Relaxed structures from a DFT study of Si on Hf's site next to Zr on Hf's site in HfO2 (Pca21)

They can include metastable forms, forms that only their symmetry keeps from distorting, and reference structures, such as a clean host or a free molecule. Many lattices were held, and may come from another functional. Learned potentials proposed many of the starting structures, and made any amorphous part.

A supercell with the defect (46 Hf, 96 O, 1 Si and 1 Zr atoms, charge +1, net moment 1 μB), relaxed in HSE06:
144
Lattice="-5.2461 -10.0602 5.0588 -5.2461 5.0301 -10.1176 5.2461 -5.0301 -10.1176" pbc="T T T"
Hf -0.139 -1.136 -17.753
O -1.399 0.194 -16.542
O -1.415 -4.829 -16.436
O -0.705 -2.156 -15.927
Hf 0.164 -3.833 -15.18
Hf -2.442 -1.168 -15.204
Hf -2.442 -6.162 -15.143
Si -4.771 -8.955 -14.893
O -1.213 0.185 -13.966
O -3.84 -5.227 -13.891
O -1.222 -4.835 -13.916
O -3.833 -0.199 -13.921
O -4.548 -7.949 -13.41
O -1.918 -7.183 -13.363
O -4.546 -2.868 -13.374
O 0.699 -2.838 -13.388
O -1.924 -2.166 -13.389
Hf 2.438 -3.873 -12.675
Hf -0.187 -1.165 -12.663
Hf -2.816 1.177 -12.668
Hf -2.721 -8.857 -12.593
Hf -5.402 -6.234 -12.626
Hf -0.173 -6.19 -12.636
Hf -2.803 -3.842 -12.628
O 3.601 -5.072 -11.575
O -4.009 -10.248 -11.396
O -4.047 -5.215 -11.368
O 1.111 -5.175 -11.37
O -1.447 -4.84 -11.374
O -4.032 -0.176 -11.388
O -1.423 0.197 -11.406
O -1.395 -9.883 -11.347
O -3.347 -7.861 -10.856
O -0.735 -7.219 -10.856
O -0.694 -2.17 -10.863
O -3.347 2.218 -10.888
O -5.961 -7.215 -10.831
O 2.009 -2.864 -10.849
O -3.342 -2.844 -10.846
O -5.961 -2.178 -10.817
Hf -2.441 -11.252 -10.097
Hf -5.054 -8.887 -10.121
Hf 0.184 -8.867 -10.117
Hf -2.449 -6.193 -10.101
Hf 2.802 -6.193 -10.134
Hf -5.081 -3.861 -10.098
Hf 0.164 -3.846 -10.104
Hf -2.451 -1.167 -10.125
Hf -5.074 1.165 -10.124
O 4.336 -4.82 -9.123
O -3.816 -10.241 -8.851
O -3.835 -0.184 -8.857
O -1.221 0.189 -8.869
O -1.185 -9.867 -8.829
O -3.826 -5.211 -8.838
O 1.491 -5.157 -8.847
O -1.177 -4.856 -8.847
O -6.465 -4.838 -8.831
O -6.459 0.197 -8.845
O -4.499 2.221 -8.359
O -1.873 -12.239 -8.286
O -4.517 -7.894 -8.305
O 0.743 -7.856 -8.33
O -7.142 -7.215 -8.316
O -1.906 -7.223 -8.313
O 3.359 -7.145 -8.296
O -4.548 -2.854 -8.302
O 0.731 -2.801 -8.345
O -7.199 -2.17 -8.258
O -1.913 -2.185 -8.337
Hf -0.124 -11.227 -7.642
Hf -2.784 -8.904 -7.56
Hf 2.471 -8.846 -7.582
Hf -5.424 -6.211 -7.582
Hf -0.173 -6.212 -7.568
Hf -2.807 -3.847 -7.565
Hf -5.436 -1.182 -7.574
Hf -0.202 -1.165 -7.575
Hf -2.804 1.167 -7.586
Hf -8.105 -3.853 -7.522
Hf 2.425 -3.804 -7.548
O 1.209 -10.281 -6.311
O -4.062 -10.242 -6.318
O -1.395 -10.081 -6.294
O -4.063 -5.219 -6.309
O 1.195 -5.207 -6.316
O -6.734 -4.869 -6.3
O -1.435 -4.873 -6.316
O -4.057 -0.175 -6.333
O -1.419 0.182 -6.347
O -9.493 -5.04 -6.173
O -3.312 -7.92 -5.77
O 1.911 -7.897 -5.78
O -0.728 -7.272 -5.818
O -5.945 -7.198 -5.772
O 1.904 -2.852 -5.776
O -3.364 -2.845 -5.795
O -6.025 -2.205 -5.784
O -0.732 -2.199 -5.829
O -3.324 2.168 -5.779
O -0.403 -12.738 -5.693
O -8.691 -2.884 -5.596
Hf -5.086 -8.879 -5.058
Hf -2.449 -1.176 -5.056
Zr -2.538 -11.24 -4.97
Hf 0.174 -8.908 -5.031
Hf -7.681 -6.237 -5.023
Hf -2.456 -6.217 -5.043
Hf -5.076 -3.854 -5.032
Hf 0.153 -3.846 -5.024
O -3.85 -10.227 -3.773
O -1.202 -9.894 -3.773
O -3.813 -5.214 -3.783
O -8.991 -5.091 -3.825
O -1.2 -4.88 -3.794
O -6.413 -4.849 -3.761
O -3.849 -0.198 -3.805
O -1.202 0.185 -3.846
O -1.904 -7.222 -3.254
O -4.537 -2.85 -3.254
O 0.705 -2.853 -3.26
O -1.891 -2.219 -3.328
O -1.898 -12.231 -3.225
O -4.533 -7.887 -3.249
O -7.154 -7.197 -3.244
Hf -2.784 -8.876 -2.499
Hf -5.391 -6.209 -2.506
Hf -0.169 -6.213 -2.515
Hf -2.781 -3.847 -2.524
Hf -0.209 -1.144 -2.469
O -1.411 -9.886 -1.25
O -1.417 -4.867 -1.264
O -4.037 -10.258 -1.234
O -4.028 -5.214 -1.246
O -3.323 -7.885 -0.73
O -5.948 -7.213 -0.713
O -3.345 -2.836 -0.748
O -0.731 -2.238 -0.745
Hf -2.448 -11.225 0.034
Hf -5.072 -8.892 0.007
Hf -2.452 -6.211 0.018
O -3.836 -5.201 1.28
O -3.825 -10.257 1.35
O -4.509 -7.865 1.765
